compound & space group & system & theory & electron affinity χ [eV] \\
\hline
MgSnO$_2$ & P2$_1$/m, No. 11 & (0 1 0) surface, film thickness 7.0 Å & LDA & 3.20 \\